Computed values

transition-state theory on HSE06-D3(BJ)//r2SCAN+rVV10 gives the reaction N-H* + Hf(NO3)4 → N-Hf(NO3)3* + HNO3 at a full inhibitor layer of acetic acid (bound by AcOH + NH2* → C2H3O2* + NH3; 4.3 per nm²) on amorphous Si3N4 with 4.3×10¹⁴ cm⁻² NH2 and 4.3×10¹⁴ cm⁻² NH (1.16 nm² cell, gas at 10 Pa) (remark: not checked against measurements; from a constrained structure, not a true saddle; its edge-sharing tetrahedra may be unusually reactive; one patch of a glass that a learned potential made; the slab has a lower form; with estimated vibrations) an Arrhenius activation energy for reaction from the adsorbed state (250 °C) of 1.93 eV, a common logarithm of the forward reaction rate coefficient (per second, from the adsorbed state) at 250 °C of -5.5, a log10 of the reverse rate constant in s⁻¹ at 250 °C of 12.5 and a log10 of the reactive sticking coefficient at 250 °C of -15.6.
transition-state theory on r2SCAN+rVV10 predicts that the reaction Cl* + GeH4 → H* + GeH3Cl on Cl-terminated Si0.5Ge0.5(100)-(2×1) (one Cl per dimer atom) (1.22 nm² cell, gas at 10 Pa) (remark: this method missed its lab check on sticking probabilities; one random arrangement of the alloy) has an Arrhenius activation energy for reaction from the adsorbed state (250 °C) of 1.36 eV, a log10(ν / s⁻¹) of the reaction out of the adsorbed state at 250 °C of 11.0, a common logarithm of the forward reaction rate coefficient (per second, from the adsorbed state) at 250 °C of -2.2, a log10 of the reverse rate constant in s⁻¹ at 250 °C of 1.3 and a log10 of the reactive sticking coefficient at 250 °C of -15.1.
transition-state theory on HSE06-D3(BJ)//r2SCAN+rVV10 gives the reaction Ru(tmm)(CO)3 → Ru(tmm)(CO)2* + CO (Ru(tmm)(CO)3 = tricarbonyl(trimethylenemethane)ruthenium) at a full inhibitor layer of bis(dimethylamino)dimethylsilane (bound by SiMe2(NMe2)2 + H* → SiC4H12N* + C2H7N; 1.7 per nm²) on OH-terminated amorphous HfO2 (6.7 OH nm⁻²) (1.19 nm² cell, gas at 10 Pa) (remark: not checked against measurements; one patch of a glass that a learned potential made; with estimated vibrations) an Arrhenius activation energy for reaction from the adsorbed state (250 °C) of 1.97 eV, a common logarithm of the forward reaction rate coefficient (per second, from the adsorbed state) at 250 °C of -5.8, a log10 of the reverse rate constant in s⁻¹ at 250 °C of 12.0 and a log10 of the reactive sticking coefficient at 250 °C of -18.6.
transition-state theory on r2SCAN+rVV10 gives the reaction Mo(CO)6 → Mo(CO)5* + CO* at a full inhibitor layer of hexafluoroacetylacetone (enol) (bound by Hhfac → C5HO2F6* + ½ H2; 2.6 per nm²), less one molecule per cell, on bare Mo(110) (1.54 nm² cell, gas at 10 Pa) (remark: not checked against measurements; from a constrained structure, not a true saddle; the top may be a constrained point on the way into the layer; with estimated vibrations) an Arrhenius activation energy for reaction from the adsorbed state (250 °C) of 0.39 eV, a log10(ν / s⁻¹) of the reaction out of the adsorbed state at 250 °C of 13.5, a common logarithm of the forward reaction rate coefficient (per second, from the adsorbed state) at 250 °C of 9.7, a log10 of the reverse rate constant in s⁻¹ at 250 °C of -17.0 and a log10 of the reactive sticking coefficient at 250 °C of 0.0.
transition-state theory on r2SCAN+rVV10 predicts that the reaction O-H* + Ru(tmm)(CO)3 → O-Ru(CO)3(tmm·H)* (Ru(tmm)(CO)3 = tricarbonyl(trimethylenemethane)ruthenium) at a full inhibitor layer of 1,2,4-triazole (bound by triazole + OH* → C2H2N3* + H2O; 3.4 per nm²), less one molecule per cell, on OH-terminated amorphous SiO2 (4.1 OH nm⁻²) (1.45 nm² cell, gas at 10 Pa) (remark: not checked against measurements; one patch of a glass that a learned potential made; the slab has a lower form; with estimated vibrations) has an Arrhenius activation energy for reaction from the adsorbed state (250 °C) of 1.45 eV, a log10(ν / s⁻¹) of the reaction out of the adsorbed state at 250 °C of 12.8, a common logarithm of the forward reaction rate coefficient (per second, from the adsorbed state) at 250 °C of -1.2, a log10 of the reverse rate constant in s⁻¹ at 250 °C of 2.4 and a log10 of forward reaction events per site per second at 250 °C, disregarding the reverse reaction of -9.3.
transition-state theory on r2SCAN+rVV10 predicts that the reaction Ru(dmbd)(CO)3 → Ru(dmbd)(CO)2* + CO* (Ru(dmbd)(CO)3 = tricarbonyl(2,3-dimethylbutadiene)ruthenium) at a full inhibitor layer of butanethiol (bound by BuSH → C4H9S* + ½ H2; 6.1 per nm²), less one molecule per cell, on pristine Cu(111) (1.48 nm² cell, gas at 10 Pa) (remark: not checked against measurements; a higher saddle may lie on the way; from a constrained structure, not a true saddle; the inhibitors move aside, over an unknown barrier; the top may be a constrained point on the way into the layer; with estimated vibrations) has an Arrhenius activation energy for reaction from the adsorbed state (250 °C) of 2.62 eV, a log10(ν / s⁻¹) of the reaction out of the adsorbed state at 250 °C of 11.1, a common logarithm of the forward reaction rate coefficient (per second, from the adsorbed state) at 250 °C of -14.2, a log10 of the reverse rate constant in s⁻¹ at 250 °C of 1.4 and a log10 of forward reaction events per site per second at 250 °C, disregarding the reverse reaction of -23.7.
transition-state theory on r2SCAN+rVV10 gives the reaction Ru(tmm)(CO)3 → Ru(tmm)(CO)2* + CO* (Ru(tmm)(CO)3 = tricarbonyl(trimethylenemethane)ruthenium) at a full inhibitor layer of aniline (bound by aniline → C6H6N* + ½ H2; 4.5 per nm²) on TiN (100), bare (1.78 nm² cell, gas at 10 Pa) (remark: not checked against measurements; from a constrained structure, not a true saddle; its electronic state is in doubt; the inhibitors move aside, over an unknown barrier; with estimated vibrations) an Arrhenius activation energy for reaction from the adsorbed state (250 °C) of 4.52 eV, a log10(ν / s⁻¹) of the reaction out of the adsorbed state at 250 °C of 11.3, a common logarithm of the forward reaction rate coefficient (per second, from the adsorbed state) at 250 °C of -32.3 and a log10 of the reactive sticking coefficient at 250 °C of -46.8.
transition-state theory on r2SCAN+rVV10 gives the reaction Ru(tmm)(CO)3 → Ru(tmm)(CO)2* + CO (Ru(tmm)(CO)3 = tricarbonyl(trimethylenemethane)ruthenium) at a full inhibitor layer of (dimethylamino)trimethylsilane (bound by SiMe3(NMe2) + H* → SiC3H9* + C2H7N; 2.5 per nm²), less one molecule per cell, on amorphous Si2N2O slab bearing NH2 (1.7 nm⁻²), OH (3.4 nm⁻²) and NH (3.4 nm⁻²) (1.18 nm² cell, gas at 10 Pa) (remark: not checked against measurements; its edge-sharing tetrahedra may be unusually reactive; one patch of a glass that a learned potential made; the slab has a lower form; with estimated vibrations) an Arrhenius activation energy for reaction from the adsorbed state (250 °C) of 1.89 eV, a log10(ν / s⁻¹) of the reaction out of the adsorbed state at 250 °C of 13.7, a common logarithm of the forward reaction rate coefficient (per second, from the adsorbed state) at 250 °C of -4.5, a log10 of the reverse rate constant in s⁻¹ at 250 °C of 7.2, an Arrhenius activation energy of the gaseous product's desorption step, 250 °C of 0.26 eV and a log10 of the frequency factor for desorption of the gaseous product in s⁻¹ at 250 °C of 13.4.